## PdTe2O5 [C2/c]
r²SCAN+rVV10 results
elastic constant (C44): 28.9 GPa
elastic constant (C55): 23.5 GPa
elastic constant (C66): 40.8 GPa
elastic constant (C15): -4.2 GPa
elastic constant (C25): -13.8 GPa
elastic constant (C35): 2.8 GPa